- tetragonal BaTiO$_3$ with La replacing Ba at the 180° domain wall on (100), a, b lattice-matched to SrTiO$_3$, defect charge +1 e, position (0, 0, 0) in fractions of the non-polar parent unit cell, 1 defect/65 Å² of domain wall: r²SCAN+rVV10 shortest bond of La (at its best place at the wall) 2.57 Å, Bader charge of La (at its best place at the wall) 2.18 e, shortest bond of La (in its preferred domain) 2.57 Å, Bader charge of La (in its preferred domain) 2.18 e
- La in place of Ga at the 180° domain wall on (21-30) in wurtzite GaN, an IDB* with a kink every 2½ cells, whose step moves those kinks, charge 0, one defect per 87 Å² of wall: r²SCAN+rVV10 shortest bond of La (at its best place at the wall) 2.28 Å, Bader charge of La (at its best place at the wall) 1.86 e, shortest bond of La (in its preferred domain) 2.29 Å, Bader charge of La (in its preferred domain) 1.85 e
- substitutional lanthanum at the Hf site in the 180° polarization domain wall lying on (010) in Pca2_1 HfO$_2$, defect of charge -1 at (0, 0, 0) in paraelectric parent coordinates, one per 53 Å² of wall, tetragonal pattern unreversed, polar layers unshifted: r²SCAN+rVV10 shortest bond of La (at its best place at the wall) 2.23 Å, Bader charge of La (at its best place at the wall) 2.14 e, shortest bond of La (in its preferred domain) 2.22 Å, Bader charge of La (in its preferred domain) 2.14 e
- La_Zr–V_O pair at the 180° domain wall lying in the (100) plane of the polar o-phase (Pca2₁) of ZrO$_2$, no sign change of the tetragonal order parameter at the wall, polar sheets in register, charge +1 defect at (x, y, z) = (0, 0, 0) and (0.25, -0.25, 0.25) of the nonpolar parent cell, 3-fold O site, one such defect every 51 Å² of wall: r²SCAN+rVV10 (remark: the defect changes its form as the wall passes) shortest bond of La (in its preferred domain) 2.19 Å, Bader charge of La (in its preferred domain) 2.11 e
- La in place of Hf paired with a vacancy of O at the 180° domain wall on (110) in polar orthorhombic (Pca21) Hf0.5Zr0.5O2, with the tetragonal pattern reversed and the polar layers in register, cations ordered in planes that alternate along c, charge +1, defect at (0, 0, 0) and (0.25, -0.25, 0.25) of the non-polar parent's cell, 3-fold O site, one defect per 74 Å² of wall: r²SCAN+rVV10 (remark: the defect changes its form as the wall passes) shortest bond of La (at its best place at the wall) 2.19 Å, Bader charge of La (at its best place at the wall) 2.14 e, shortest bond of La (in its preferred domain) 2.19 Å, Bader charge of La (in its preferred domain) 2.11 e